DFT results

With HSE06, we obtain for a vacancy of O in rutile TiO2 in P42/mnm (charge 0, spin 1, about C1 symmetry, nucleus: O with 3 Ti at 1.87 to 2.00 Å, 9.32 Å from the atom with the most spin) an isotropic part of the ¹⁷O hyperfine tensor of 3.55 MHz, a ¹⁷O dipolar hyperfine coupling T (A∥ = a_iso + 2T) of -1.66 MHz, a spin-up minus spin-down electron count in the atom's Voronoi cell of 0.014 electrons, a s-projected spin magnetization within the atom's PAW sphere of -0.001 electrons and an integrated p spin density inside the atomic PAW sphere of -0.010 electrons. Calculations on beryllium diffusion by exchange with a vacancy in MoP in P-6m2 (P-site substitutional–vacancy pair, vacancy also on the P site) with r2SCAN yield a Bader atomic charge of beryllium in the transition-state configuration of 1.10 e, a transition-state beryllium magnetic moment of 0 μB, a defect relaxation volume in the saddle-point configuration of -6.1 Å^3, a minimum Be-Mo distance at the transition state of 2.46 Å and a minimum Be-P distance at the transition state of 3.14 Å. Calculations on the reaction AlH3(N(CH3)3)* → AlH3* + N(CH3)3* on Al-terminated Al3Ta(110) precovered with 7.2 CH3 per nm² (slab cell with a surface area of 1.4 nm²) with rev-vdW-DF2 (remark: this method missed its lab check on clean surfaces' barriers; the layer rearranges into a lower form than its reference; only an estimate, as no saddle converged) yield an apparent activation barrier, referenced to the gas-phase reactant of -0.12 eV and an ETS(covered) − ETS(clean), both relative to the gas phase of 0.91 eV. With r2SCAN, we obtain for cleavage through a sheet of W on Mo sites in the (001) plane of MoSi2 in I4/mmm (C11b-type structure, W coverage 2.44 nm⁻² (1 per 4 in-plane primitive cells), neutral supercell, cut across a 1.33 Å interplanar gap, both faces Si-terminated) (remark: not checked against measurements) a change in rigid work of separation per W atom relative to the pure crystal of 0.12 eV, a critical cleavage stress σc for rigid separation of 35.7 GPa and a change in peak cohesive stress (σ_max − σ_max,pure)/σ_max,pure of 0.9 %. With transition-state theory on rev-vdW-DF2//r²SCAN+rVV10, we obtain for the reaction (O)2Al(OiPr)* + H2O → (O)2Al(OH)* + iPrOH (co-reactant's ligand exchange; following O-H* + AlMe2(OiPr) → O-AlMe(OiPr)* + CH4 and then O-H* + O-AlMe(OiPr)* → (O)2Al(OiPr)* + CH4; the grafted Al is bonded to two O and one OH of the surface) on hydroxylated α-Al2O3(0001), with 15.3 bridging OH per nm² (1.37 nm² cell) (remark: r2SCAN+rVV10 missed its lab check on barriers; the products lie above the transition state) a log10(k/s⁻¹) from the adsorbed state at 300 °C of 6.6 and a log10(k/s⁻¹) from the adsorbed state at 400 °C of 7.5. With r²SCAN ΔSCF on HSE06 geometries, we obtain for an O atom (bonded to 2 Ga at 1.88 to 1.89 Å, 1 Zn at 2.04 Å and 1 In at 2.21 Å; 2.6 Å from the defect's centre; 2.2 Å into the amorphous InGaZnO4 from the interface) at an O vacancy with added F (charge +1; 4.0 Å into the amorphous InGaZnO4 from the interface) in a stack of a-SiO2 on a-InGaZnO4 (model 2) (remark: atoms' shifts narrowly missed their lab check; one small model of the interface; includes a wider rearrangement of the stack; atoms move off their sites) an O 1s BE shift vs. the same atom without the defect of 1.00 eV. With r²SCAN+rVV10, we obtain for Cl/In0.5Ga0.5As(110) with 2.7 Cl atoms nm⁻² adsorbed on the originally clean surface (1.46 nm² slab cell) (remark: a rebuilt layer, which a real surface needn't reach; the alloy is an ordered stand-in; this method missed its lab check on level shifts) an Ev of the slab's upper half relative to E_vac of -6.09 eV and a LUMO level of the upper half of the slab relative to vacuum of -4.89 eV. With r²SCAN+rVV10, we obtain for Cl-terminated Ge(111) (one Cl per top Ge) with 0.8 O per nm² adsorbed (1.25 nm² slab cell) (remark: a rebuilt layer, which a real surface needn't reach; from a provisional projection) an average O–Ge ICOHP of added O bonded to 2 Ge of -7.40 eV and an average O–Ge ICOBI of added O atoms coordinated to 2 Ge of 0.79. Calculations on a Ga atom (bonded to 4 O; 2.90 Å from the defect) at an O vacancy holding one H (charge -1; as H on metal; the missing O was bonded to 2 Ga and 1 Zn; nearest metals Ga at 1.6 Å, Ga at 1.6 Å, Zn at 2.3 Å, Ga at 2.9 Å and Ga at 3.1 Å) in amorphous ternary oxide containing gallium and zinc in a mole ratio of 5 to 1 with HSE06 on r²SCAN geometries (remark: such values missed their lab check; a learned potential made the glass; metals trap two of the electrons) yield a nuclear quadrupole coupling constant C_Q of ⁷¹Ga of 16.3 MHz. Calculations on NiCl2* → NiCl* + Cl* on Si-precovered Ni/Si-terminated NiSi(111) (2.6 Si/nm²) (slab cell with a surface area of 1.16 nm²) with rev-vdW-DF2 (remark: this method missed its lab check on clean surfaces' barriers) yield a reverse Ea relative to isolated adsorbed products of 0.81 eV, an apparent activation barrier, referenced to the gas-phase reactant of -3.40 eV and an ETS(covered) − ETS(clean), both relative to the gas phase of 0.54 eV. Calculations on an interstitial palladium atom (Pd_{i}) in alpha-quartz SiO2 with DD-RSH-CAM yield a Pd–O nearest-neighbour bond length for charge +3 of 1.92 Å. With r²SCAN ΔSCF on r²SCAN+rVV10 geometries, we obtain for a surface Ga atom (bonded to 4 O; 4.7 Å below the adsorbate-free surface's top heavy atom) beside the adsorbed product of the step O-Sn(OMe)3* + H2O → O-Sn(OH)(OMe)2* + MeOH (earlier: Sn(OMe)4 monomer binds at O-H and loses OMe as MeOH) on amorphous InGaZnO4 with 6.9 OH per nm² (coverage 0.86 per nm²) (remark: its lab check passed, but had no case like this; one small patch, and a learned potential made the glass; the surface is metastable, as it has a lower form; its calibration, in a metal, may not carry over; the product may have lower forms) a BE(Ga 2p3/2) relative to E_vac of the surface prior to adsorption (single-line experimental calibration) of 1121.66 eV.